{"compound": "MnCoGe", "space_group": "P63/mmc", "system": "W substituting for Ge, 1 in 12", "method": "GGA-PBEsol", "lattice constant a [angstrom]": 4.027, "c lattice constant [angstrom]": 5.003, "average distance from the impurity site to the 11 nearest atoms [angstrom]": 2.550, "lattice volume change on a per-atom basis [%]": -0.055}